Simulation summary

Formula	Case	Functional	Remark	Energy change on moving the solute from a substitutional site in bulk Ru to the segregation site [eV]
Al at the (11-24)[1-100] symmetric tilt grain boundary in hcp Ru	substituting on the most open Ru site, one solute atom per 0.65 nm²	r²SCAN	this method missed its lab check	-0.48